Simulation summary

formula & space group & case & functional & remark & result \\
\hline
bare (100)-oriented copper surface & - & ordered monolayer of the thiol C11H24S (R-SH → RS* + ½ H2, R = undecyl), coverage 4.51 molecules nm⁻², 2 per surface cell & optB88-vdW on rev-vdW-DF2 geometries & this kind of calculation missed its lab check; without the metal adatoms that real thiolates bind; such changes were mostly too negative; noisy by about 0.05 eV & change in work function after coating (Δφ) -1.79 eV \\
oxygen adatom layer on the NiAl(110) surface exposing both aluminum and nickel & - & in-plane cell area 0.94 nm² & optB88-vdW//rev-vdW-DF2 & not checked against measurements & E$_{form}$ per adsorbate (mean, 1.1 nm⁻², O$_2$(g) reference) -3.35 eV; E$_{form}$ per adsorbate (mean, 4.3 nm⁻², O$_2$(g) reference) -3.71 eV; E$_{form}$ per adsorbate (mean, 8.5 nm⁻², O$_2$(g) reference) -3.68 eV \\
hydroxylated α-Al2O3(0001), with 15.3 bridging OH per nm² & - & reaction O-H* + O-Hf(OH)3* → (O)2Hf(OH)2* + H2O (condensation; following O-H* + HfCl4 → O-HfCl3* + HCl and then O-HfCl3* + H2O → O-HfCl2(OH)* + HCl and then O-HfCl2(OH)* + H2O → O-HfCl(OH)2* + HCl and then O-HfCl(OH)2* + H2O → O-Hf(OH)3* + HCl; the grafted Hf is bonded to one O and two OH of the surface), 1.37 nm² cell & HSE06-D3(BJ)//r2SCAN+rVV10 & not checked against measurements & reaction energy with products at infinite separation 1.62 eV; ΔE$_{rxn}$ (separated products, best site found) 1.43 eV; ΔE$_{rxn}$ (adsorbed products, before desorption) 0.29 eV; energy needed to release the adsorbed product into the gas phase 1.33 eV \\
β-Si$_3$N$_4$(0001) surface with OH and NH densities of 6.0 and 6.0 nm⁻², respectively & - & reaction O-H* + Ru(EtCp)(NC4H4) → O-Ru(EtCp)* + pyrrole (Ru(EtCp)(NC4H4) = (ethylcyclopentadienyl)(pyrrolyl)ruthenium), 10 Pa gas pressure, 1.50 nm² cell & transition-state theory on ωB97M-V//r2SCAN+rVV10 & r2SCAN+rVV10 missed its lab check on sticking probabilities; the slab has a lower form & log10 of the net rate per site in s⁻¹ at 150 °C, ignoring competing reactions -8.2; log10 of the net rate per site in s⁻¹ at 250 °C, ignoring competing reactions -5.9; log10 of the net rate per site in s⁻¹ at 350 °C, ignoring competing reactions -4.4; log10 of the net rate per site in s⁻¹ at 450 °C, ignoring competing reactions -3.6 \\
Si(100)-(2×1):H with one H on each dimer atom & - & etch step (*Si)2(*SiH)SiH + HCl(g) → (*Si)2(*SiH)SiCl + H2(g) (HCl replacing H), surface area of 1.18 nm² per cell & ωB97M-V//r2SCAN+rVV10 & not checked against measurements & adsorption energy before reaction (negative if bound) -0.19 eV; reaction energy from the separated reactants to the separated products -0.80 eV; energy of the adsorbed products relative to the separated reactants, before desorption -0.86 eV; energy of the desorbed gaseous product relative to its adsorbed state 0.06 eV \\
cyclo[CCCCHCHCH](ads) → CCHCHCHCC(ads) on Ir(111) & - & - & r2SCAN+rVV10//rev-vdW-DF2 & the same calculation in rev-vdW-DF2 missed its lab check & activation barrier relative to the adsorbed reactant 0.94 eV \\
indium gallium zinc oxide (ZnInGaO$_4$) & R3m & As at the In position, ordered approximant, net defect charge +2 e & r2SCAN meta-GGA & - & on-site IFC of As (softest axis) 22.9 eV/Å²; on-site force constant of As along the intermediate principal axis 28.5 eV/Å²; As self-force constant along the stiffest principal axis 28.5 eV/Å² \\
θ-CuAl$_2$ (101)[010] STGB containing Ti substituted for Cu & - & with 1.08 solute atoms per square nanometre & r2SCAN + Landauer transport & this method missed its lab check on pure metals' clean boundaries; a lower structure of the clean boundary exists; may not be converged & RA_doped − RA_clean 0.19 fΩ m²; specific resistance 0.859 fΩ m²; average probability of electron reflection 45.6 %; Landauer conductance per unit area 0.5312 ×10¹⁵ S/m² \\